Computed values

Crystal & Space group & Case & Functional & Remark & Result \\
\hline
Li$_{18}$Ta$_{17}$TcO$_{36}$ & P3m1 & element: Li & DFT (r2SCAN) & - & binding energy of the most weakly bound Li atom 1.37 eV; voltage to remove the most loosely bound lithium atom 1.37 V; effective volume of the most weakly bound Li atom 0.4 Å^3; change in net cell magnetisation due to a single neutral Li vacancy -1 μB \\
tetragonal lithium metaborate & - & element: Li & DFT (r2SCAN) & may include the filling of a band & binding energy of the most weakly bound Li atom 5.29 eV; voltage to remove the most loosely bound lithium atom 5.29 V \\